Relaxed structures from a DFT study of Si on P's site at the perfect screw dislocation in GaP (F-43m)

They can include metastable forms and reference structures, such as a clean host or a free molecule. Learned potentials proposed many of the starting structures, and made any amorphous part.

The defect in the dipole's cell (Ga288P287Si, charge -1), relaxed in r2SCAN:
576
Lattice="20.4179 -18.8984 1.9269 19.8643 18.8984 -1.9277 0 0 15.4207" pbc="T T T"
Ga 28.938 9.835 -0.939
P 13.314 8.984 -0.713
P 26.699 9.097 -0.728
Ga 13.306 6.625 -0.644
Ga 15.536 9.787 -0.571
Ga 24.451 13.034 -0.573
P 17.796 5.89 -0.481
P 24.48 5.943 -0.541
Ga 20.017 6.697 -0.466
P 20.007 9.058 -0.507
Ga 22.232 9.865 -0.546
P 15.534 12.148 -0.538
P 22.224 12.227 -0.487
Ga 17.753 12.958 -0.453
Ga 17.825 3.532 -0.34
P 17.732 15.316 -0.312
Ga 19.944 16.138 -0.285
Ga 15.789 0.373 -0.04
Ga 39.158 0.39 0.024
P 19.873 18.49 -0.03
Ga 5.566 0.46 0.097
Ga 28.857 0.521 0.233
P 24.701 -3.517 0.378
Ga 13.576 -2.842 0.369
P 5.477 2.805 0.37
Ga 34.589 3.473 0.409
Ga 26.924 -2.701 0.465
P 32.366 2.631 0.565
Ga 7.701 3.556 0.608
Ga 11.349 -6.054 0.742
P 11.393 -3.735 0.662
P 7.703 5.926 0.712
P 29.222 -6.677 0.814
Ga 30.078 6.684 0.865
P 9.945 9.037 0.949
P 30.075 9.048 0.94
Ga 9.932 6.671 1.029
P 9.087 -6.702 1.072
Ga 31.439 -5.904 1.156
P 31.419 -3.508 1.247
Ga 27.829 3.671 1.243
P 27.824 6.002 1.167
Ga 12.181 9.784 1.166
Ga 25.588 9.883 1.24
P 12.238 2.68 1.297
P 14.438 5.859 1.328
P 25.59 12.25 1.309
Ga 16.664 6.658 1.424
Ga 23.364 6.727 1.394
P 16.658 9.019 1.374
P 23.358 9.089 1.366
Ga 18.881 9.825 1.421
Ga 14.404 12.933 1.375
P 4.555 -3.501 1.52
Ga 33.665 -2.807 1.524
Ga 6.768 -2.663 1.452
P 10.304 -0.553 1.505
P 25.626 2.797 1.52
Ga 14.452 3.497 1.473
P 21.141 5.919 1.469
P 18.871 12.186 1.469
Ga 21.092 12.995 1.464
P 18.948 2.743 1.623
Ga 21.163 3.558 1.606
P 21.059 15.353 1.616
P 33.525 -0.457 1.826
Ga 12.442 0.354 1.848
Ga 25.585 0.424 1.828
P 16.821 -0.428 1.948
P 23.405 -0.381 1.911
Ga 2.203 0.417 1.922
Ga 19.028 0.388 1.9
Ga 35.772 0.362 1.928
P 6.686 -0.325 2.005
P 19.227 -16.155 2.201
Ga 21.443 -15.334 2.218
P 21.333 -3.55 2.204
Ga 16.884 -2.784 2.188
Ga 23.546 -2.73 2.242
P 19.143 -6.716 2.35
P 14.672 -3.604 2.314
P 35.73 2.708 2.29
Ga 4.361 3.589 2.309
P 21.415 -12.977 2.353
Ga 16.941 -12.247 2.397
Ga 23.638 -12.172 2.426
P 16.929 -9.884 2.445
Ga 19.163 -9.083 2.395
Ga 14.684 -5.966 2.444
Ga 21.366 -5.912 2.359
P 14.71 -13.057 2.488
P 23.636 -9.809 2.456
P 25.864 -6.641 2.513
P 28.127 -3.485 2.526
Ga 10.198 -2.802 2.5
Ga 12.451 -9.111 2.649
Ga 25.86 -9.006 2.583
P 8.825 2.886 2.623
Ga 31.217 3.494 2.625
P 12.459 -6.753 2.666
Ga 28.102 -5.863 2.687
P 31.219 5.864 2.722
Ga 8.744 0.564 2.896
Ga 28.882 0.562 2.851
Ga 28.948 9.853 2.919
P 11.079 5.871 3.024
P 32.601 -6.757 3.078
Ga 7.964 -5.863 3.059
P 28.964 2.882 3.125
Ga 11.077 3.499 3.122
Ga 26.709 6.738 3.144
P 13.3 9.019 3.145
P 26.709 9.099 3.14
P 7.987 -3.486 3.22
Ga 30.335 -2.802 3.246
Ga 13.306 6.651 3.215
P 24.483 5.949 3.316
P 20.005 9.051 3.347
Ga 15.53 9.799 3.284
Ga 22.23 9.858 3.309
P 15.522 12.161 3.317
Ga 24.449 13.026 3.276
P 34.813 -3.607 3.43
Ga 24.502 3.589 3.436
P 17.789 5.878 3.374
Ga 20.012 6.689 3.388
P 22.223 12.219 3.366
Ga 17.745 12.966 3.403
Ga 3.409 -2.724 3.506
P 15.588 2.704 3.458
Ga 17.811 3.516 3.516
P 17.717 15.326 3.547
Ga 37.026 -2.791 3.555
P 22.288 2.778 3.551
Ga 19.931 16.145 3.576
P 26.825 -0.326 3.741
P 3.266 -0.38 3.835
P 20.149 -0.405 3.848
P 36.964 -0.436 3.795
Ga 15.631 0.357 3.821
Ga 22.339 0.422 3.82
Ga 39.169 0.391 3.846
P 19.847 18.498 3.839
P 13.384 -0.459 3.92
Ga 5.446 0.429 3.919
Ga 32.582 0.355 3.901
P 22.57 -16.134 4.115
P 18.004 -3.569 4.124
Ga 20.22 -2.762 4.106
Ga 18.092 -15.374 4.161
P 24.693 -3.502 4.23
Ga 13.528 -2.811 4.224
P 30.444 -0.554 4.241
P 5.486 2.798 4.228
P 18.068 -13.015 4.304
Ga 20.296 -12.199 4.297
P 20.273 -9.838 4.315
P 22.497 -6.677 4.311
Ga 18.031 -5.928 4.272
Ga 26.904 -2.666 4.295
Ga 34.595 3.498 4.282
P 24.759 -12.953 4.359
Ga 15.804 -9.114 4.39
Ga 22.502 -9.046 4.375
P 15.81 -6.749 4.353
Ga 24.721 -5.869 4.398
Ga 13.591 -12.269 4.462
Ga 26.982 -12.167 4.528
P 13.578 -9.912 4.524
P 26.997 -9.809 4.528
P 11.28 -3.51 4.498
P 32.378 2.679 4.451
Ga 7.687 3.674 4.505
Ga 11.302 -5.907 4.591
P 7.683 6.004 4.582
P 29.231 -6.701 4.673
Ga 30.074 6.67 4.714
Ga 29.226 -9.062 4.751
P 9.944 9.048 4.809
P 30.077 9.037 4.79
P 9.081 -6.676 4.933
Ga 9.934 6.685 4.884
Ga 31.489 -6.054 5.003
P 27.841 5.927 5.033
P 31.534 -3.736 5.082
Ga 27.84 3.556 5.138
Ga 12.178 9.791 5.056
Ga 25.578 9.888 5.093
P 12.225 2.631 5.181
P 14.432 5.841 5.179
P 16.656 9.015 5.224
P 23.354 9.085 5.222
P 25.575 12.246 5.168
Ga 14.404 12.929 5.246
Ga 6.787 -2.699 5.28
Ga 14.445 3.471 5.335
P 21.136 5.92 5.324
Ga 16.658 6.651 5.278
Ga 23.359 6.723 5.251
Ga 18.881 9.824 5.274
P 18.874 12.186 5.319
Ga 21.097 12.999 5.316
P 4.563 -3.515 5.368
Ga 33.714 -2.845 5.377
P 25.615 2.808 5.376
Ga 8.716 0.522 5.514
P 18.947 2.742 5.474
Ga 21.161 3.56 5.457
P 21.07 15.358 5.464
Ga 25.704 0.461 5.648
P 33.778 -0.492 5.7
P 16.818 -0.439 5.747
Ga 19.015 0.385 5.724
P 6.579 -0.373 5.792
P 23.488 -0.364 5.762
Ga 2.192 0.423 5.813
Ga 35.928 0.358 5.787
Ga 12.353 0.318 5.916
Ga 16.88 -2.796 6.032
P 19.226 -16.161 6.051
Ga 21.447 -15.347 6.057
P 14.668 -3.614 6.139
P 21.347 -3.54 6.066
Ga 23.56 -2.715 6.105
P 35.749 2.693 6.14
P 21.418 -13.006 6.203
P 19.141 -6.7 6.192
Ga 21.369 -5.908 6.223
Ga 4.354 3.591 6.15
Ga 16.949 -12.231 6.262
Ga 23.628 -12.166 6.279
P 16.927 -9.871 6.29
P 23.651 -9.808 6.308
Ga 19.17 -9.071 6.269
Ga 14.687 -5.977 6.285
P 14.718 -13.04 6.354
Ga 25.865 -9.028 6.423
P 25.856 -6.661 6.362
P 28.088 -3.513 6.35
P 8.82 2.761 6.413
Ga 12.454 -9.118 6.474
P 12.454 -6.755 6.462
Ga 28.081 -5.878 6.528
P 30.428 -0.57 6.545
Ga 31.182 3.504 6.506
Ga 10.198 -2.895 6.567
P 31.206 5.872 6.583
Ga 28.944 9.835 6.771
Ga 7.945 -5.876 6.927
Ga 30.335 -2.895 6.887
P 10.29 -0.57 6.909
P 11.065 5.866 6.874
P 32.595 -6.749 6.994
P 28.962 2.766 7.045
Ga 11.038 3.499 6.95
Ga 26.702 6.744 6.972
P 13.311 8.985 6.997
P 26.703 9.097 6.982
P 7.948 -3.513 7.106
Ga 13.304 6.626 7.066
Ga 15.534 9.787 7.139
Ga 24.451 13.033 7.137
P 17.795 5.889 7.229
P 24.481 5.943 7.169
Ga 20.017 6.697 7.244
P 20.007 9.058 7.203
Ga 22.232 9.865 7.164
P 15.533 12.147 7.173
P 22.224 12.227 7.223
P 34.808 -3.612 7.318
P 15.614 2.711 7.318
Ga 24.497 3.583 7.308
Ga 17.752 12.957 7.257
Ga 37.019 -2.794 7.427
Ga 3.422 -2.716 7.354
P 22.28 2.777 7.404
Ga 17.825 3.531 7.37
P 17.732 15.315 7.399
Ga 19.944 16.137 7.427
Ga 32.491 0.318 7.54
Ga 22.329 0.419 7.645
P 3.349 -0.37 7.694
P 20.122 -0.402 7.691
P 26.722 -0.366 7.663
P 36.961 -0.442 7.712
Ga 15.791 0.367 7.67
Ga 39.157 0.389 7.735
P 19.873 18.489 7.682
P 13.641 -0.486 7.757
Ga 5.564 0.461 7.808
Ga 28.859 0.526 7.943
P 22.558 -16.124 7.981
Ga 18.092 -15.374 8.014
P 17.992 -3.576 7.984
Ga 20.207 -2.76 7.954
Ga 20.296 -12.193 8.136
Ga 18.033 -5.944 8.127
P 24.71 -3.503 8.088
Ga 13.579 -2.845 8.079
P 5.474 2.807 8.08
Ga 34.586 3.471 8.118
P 18.074 -13.034 8.155
P 24.757 -12.949 8.215
Si 20.286 -9.846 8.182
Ga 15.816 -9.112 8.245
Ga 22.497 -9.044 8.224
P 15.802 -6.744 8.212
P 22.521 -6.671 8.164
Ga 26.929 -2.692 8.176
Ga 13.581 -12.252 8.318
Ga 24.726 -5.863 8.25
P 32.364 2.63 8.276
Ga 7.698 3.558 8.319
Ga 26.974 -12.145 8.412
P 13.573 -9.884 8.385
P 26.988 -9.789 8.402
P 11.395 -3.736 8.372
P 7.7 5.927 8.422
P 29.222 -6.676 8.525
Ga 11.352 -6.055 8.452
Ga 29.225 -9.048 8.612
Ga 30.079 6.684 8.575
Ga 9.93 6.672 8.74
P 9.941 9.038 8.662
P 30.08 9.048 8.652
P 9.089 -6.702 8.782
Ga 31.439 -5.904 8.866
P 27.825 6.003 8.878
Ga 12.178 9.784 8.877
Ga 25.589 9.882 8.949
P 31.42 -3.508 8.958
P 12.238 2.679 9.006
Ga 27.83 3.672 8.954
P 14.438 5.859 9.038
P 25.591 12.249 9.019
Ga 16.663 6.657 9.134
Ga 23.364 6.727 9.104
P 16.657 9.019 9.084
P 23.358 9.089 9.076
Ga 18.88 9.825 9.132
Ga 14.404 12.934 9.085
P 4.556 -3.502 9.23
Ga 33.666 -2.807 9.233
Ga 6.768 -2.663 9.162
P 10.303 -0.553 9.213
P 25.626 2.798 9.23
Ga 14.453 3.496 9.182
P 21.141 5.919 9.18
P 18.87 12.185 9.18
Ga 21.092 12.994 9.175
P 18.948 2.742 9.333
Ga 21.163 3.558 9.317
P 21.06 15.351 9.327
P 33.525 -0.457 9.536
Ga 25.585 0.426 9.538
P 23.406 -0.379 9.622
Ga 2.202 0.415 9.641
Ga 12.442 0.353 9.557
Ga 19.028 0.388 9.61
Ga 35.772 0.362 9.637
P 16.822 -0.432 9.661
P 6.687 -0.325 9.715
P 19.227 -16.158 9.91
Ga 21.446 -15.34 9.937
P 21.334 -3.55 9.914
Ga 16.888 -2.791 9.9
P 14.674 -3.606 10.026
Ga 23.545 -2.729 9.95
P 35.73 2.708 9.999
Ga 4.361 3.588 10.022
P 21.417 -12.998 10.06
Ga 16.942 -12.243 10.095
Ga 23.627 -12.165 10.134
Ga 19.158 -9.089 10.095
P 19.136 -6.713 10.076
Ga 21.361 -5.917 10.056
P 14.709 -13.059 10.198
P 16.916 -9.881 10.173
P 23.659 -9.802 10.164
P 25.868 -6.64 10.222
Ga 14.689 -5.969 10.152
P 28.13 -3.483 10.236
Ga 10.199 -2.803 10.209
Ga 25.868 -9.007 10.303
P 8.825 2.885 10.333
Ga 31.217 3.495 10.335
Ga 12.459 -9.112 10.36
P 12.462 -6.754 10.377
Ga 28.102 -5.861 10.397
P 31.219 5.865 10.434
Ga 8.745 0.564 10.605
Ga 28.883 0.563 10.562
Ga 28.949 9.853 10.628
P 11.079 5.871 10.734
P 32.6 -6.757 10.789
Ga 7.965 -5.864 10.769
P 28.964 2.883 10.836
Ga 11.077 3.499 10.831
P 7.988 -3.487 10.929
Ga 13.306 6.651 10.924
Ga 26.709 6.738 10.855
P 13.3 9.019 10.856
P 26.71 9.099 10.85
Ga 30.337 -2.801 10.956
P 24.483 5.949 11.027
Ga 15.53 9.8 10.994
Ga 22.23 9.858 11.019
P 15.522 12.162 11.028
Ga 24.45 13.023 10.986
P 34.814 -3.605 11.141
Ga 24.502 3.589 11.147
P 17.789 5.878 11.084
Ga 20.012 6.689 11.098
P 20.005 9.051 11.057
P 22.224 12.218 11.076
Ga 17.745 12.966 11.114
Ga 3.41 -2.728 11.217
P 15.588 2.704 11.167
Ga 17.811 3.516 11.226
Ga 37.027 -2.789 11.266
P 22.288 2.778 11.262
P 17.717 15.326 11.257
Ga 19.932 16.145 11.286
P 3.269 -0.385 11.548
P 36.965 -0.433 11.505
P 26.825 -0.326 11.452
Ga 15.63 0.357 11.53
Ga 22.339 0.422 11.53
P 19.847 18.498 11.549
P 13.383 -0.459 11.63
P 20.148 -0.404 11.559
Ga 5.447 0.427 11.63
Ga 32.583 0.356 11.61
Ga 39.171 0.391 11.556
P 22.57 -16.136 11.838
P 18.004 -3.569 11.847
Ga 20.22 -2.762 11.812
Ga 18.092 -15.374 11.865
P 24.693 -3.502 11.938
Ga 13.527 -2.811 11.932
P 5.489 2.796 11.938
P 18.068 -13.015 12.007
Ga 20.296 -12.199 11.986
P 20.272 -9.838 12.049
P 22.497 -6.677 12.014
Ga 18.031 -5.93 11.982
Ga 26.904 -2.667 12.004
P 30.446 -0.553 11.951
Ga 34.597 3.498 11.989
P 24.76 -12.954 12.066
Ga 15.802 -9.114 12.1
Ga 22.502 -9.046 12.065
P 15.81 -6.749 12.069
Ga 24.72 -5.87 12.102
Ga 13.59 -12.269 12.168
Ga 26.982 -12.168 12.24
P 13.578 -9.912 12.247
P 11.279 -3.51 12.208
P 32.38 2.68 12.162
Ga 7.69 3.672 12.216
P 26.997 -9.81 12.251
Ga 11.302 -5.907 12.3
P 7.686 6.002 12.293
P 29.231 -6.701 12.384
Ga 30.073 6.67 12.424
Ga 29.226 -9.062 12.469
P 9.947 9.047 12.523
P 30.073 9.037 12.503
P 9.081 -6.676 12.643
Ga 9.937 6.683 12.595
Ga 31.489 -6.053 12.714
P 27.84 5.926 12.744
P 31.535 -3.734 12.794
Ga 27.84 3.555 12.849
Ga 12.18 9.791 12.768
Ga 25.577 9.887 12.803
P 12.226 2.631 12.891
P 14.432 5.842 12.889
P 16.656 9.015 12.933
P 23.353 9.084 12.932
P 25.575 12.245 12.878
Ga 6.788 -2.7 12.989
Ga 14.445 3.472 13.044
P 21.136 5.92 13.034
Ga 16.659 6.651 12.988
Ga 23.358 6.723 12.961
Ga 18.881 9.824 12.984
P 18.874 12.186 13.029
Ga 14.404 12.93 12.956
Ga 21.097 12.998 13.026
P 4.564 -3.518 13.078
Ga 33.716 -2.841 13.088
P 25.614 2.806 13.087
Ga 8.718 0.521 13.223
P 18.947 2.743 13.184
Ga 21.161 3.56 13.168
P 21.071 15.358 13.174
P 33.782 -0.486 13.41
Ga 19.014 0.386 13.434
Ga 25.703 0.458 13.359
P 6.58 -0.375 13.502
P 16.816 -0.434 13.459
P 23.486 -0.366 13.473
Ga 2.192 0.422 13.523
Ga 35.933 0.366 13.497
Ga 12.353 0.318 13.626
Ga 16.875 -2.788 13.744
P 19.227 -16.156 13.759
Ga 21.443 -15.34 13.777
P 21.345 -3.541 13.776
Ga 23.559 -2.718 13.813
P 35.759 2.707 13.85
P 21.417 -12.983 13.911
P 19.148 -6.71 13.921
Ga 21.373 -5.906 13.921
P 14.665 -3.612 13.85
Ga 4.359 3.587 13.86
Ga 16.947 -12.237 13.958
Ga 23.639 -12.175 13.988
P 16.933 -9.875 14.016
P 23.632 -9.815 14.015
Ga 19.166 -9.077 13.969
Ga 14.682 -5.973 13.993
P 14.718 -13.039 14.064
Ga 25.859 -9.027 14.143
P 25.852 -6.663 14.07
P 28.087 -3.516 14.06
P 8.823 2.76 14.123
Ga 12.446 -9.116 14.186
P 12.451 -6.754 14.174
Ga 28.082 -5.88 14.239
Ga 31.181 3.503 14.217
Ga 10.197 -2.895 14.277
P 30.429 -0.57 14.255
P 31.206 5.871 14.294
Ga 7.945 -5.876 14.637
Ga 30.334 -2.895 14.598
P 10.29 -0.57 14.621
P 11.067 5.865 14.585
P 32.596 -6.749 14.704
Ga 11.04 3.498 14.661
Ga 26.7 6.744 14.682
P 7.948 -3.513 14.817
P 28.962 2.763 14.756
P 34.809 -3.61 15.028
P 15.613 2.714 15.028
Ga 24.496 3.582 15.018
Ga 37.019 -2.791 15.137
Ga 3.424 -2.718 15.062
P 22.279 2.776 15.114
Ga 32.492 0.319 15.251
P 3.35 -0.372 15.402
P 20.121 -0.402 15.401
P 26.719 -0.373 15.374
P 36.962 -0.439 15.422
Ga 22.329 0.418 15.356
P 13.64 -0.484 15.468
P 22.56 -16.122 15.691
Ga 18.106 -15.366 15.724
P 17.99 -3.572 15.694
Ga 20.206 -2.76 15.665
Ga 20.3 -12.204 15.85
Ga 18.024 -5.937 15.837
P 18.075 -13.01 15.864
P 24.762 -12.952 15.926
P 20.286 -9.845 15.892
Ga 22.511 -9.044 15.931
P 15.797 -6.74 15.923
P 22.499 -6.68 15.874
Ga 13.58 -12.253 16.029
Ga 15.806 -9.106 15.956
Ga 24.723 -5.879 15.961
Ga 26.98 -12.148 16.124
P 13.569 -9.884 16.096
P 26.987 -9.792 16.113
Ga 29.227 -9.048 16.323
